monoclinic SrSbO3 (space group No. 12)
functional: GGA-PBEsol
mean distance from the Sr site to its 12 nearest neighbours: 2.955 Å

monoclinic Mo2WIn3O12 (space group No. 12)
functional: r²SCAN
net magnetic moment: 0.06 μB/atom

tetragonal LaFe4Al8 (space group No. 139), moments aligned ferromagnetically
functional: DFT-LDA
calculated band gap: 0.00 eV

trigonal Cd3Hg2Zn3S8 (space group No. 156)
functional: HSE
calculated smallest direct gap: 1.606 eV

Al2PAs (space group R3m), -0.8% biaxial strain in the (10-10) plane
functional: HSE
calculated band gap: 1.99 eV

hexagonal TiIrGe (space group No. 187)
functional: DFT-LDA
volume: 14.4 Å³/atom

Ta3CuAu2Zn6 (space group Cmmm)
functional: r²SCAN
density of states within about 0.4 eV of the Fermi level: 0.347 states/eV per atom
shear modulus (Hill average): 58.20 GPa
Young's modulus (Hill average): 154.8 GPa
Poisson's ratio (Hill average): 0.330
longitudinal speed of sound in a polycrystal: 4.255 km/s
transverse speed of sound in a polycrystal: 2.143 km/s

monoclinic Ta4Mo3 (space group No. 12), (001) biaxial strain, ε = -0.5%
functional: GGA-PBEsol
density of states within about 0.2 eV of the Fermi level: 0.684 states/eV per atom
energy relative to the unstrained cell: 1.134 meV/atom
mean in-plane stress, positive in tension: -1.981 GPa

trigonal BaGe2 (space group No. 164), using the BaSi2 cell parameters
functional: SG4
density of states within about 0.2 eV of the Fermi level: 0.184 states/eV per atom
mean Fermi velocity: 5.430 10⁵ m/s

Li2CN2 (space group I4/mmm), +1% biaxial strain in the (001) plane
functional: GGA-PBEsol
mean electron effective mass: 0.76 m_e

trigonal Al4NPAs2 (space group No. 156)
functional: PET-OMAD-S (machine-learned potential)
bulk modulus: 87 GPa

orthorhombic Mo2WPt6Cu3 (space group No. 65), (001) biaxial strain, ε = +2%
functional: r²SCAN
volume: 14.5 Å³/atom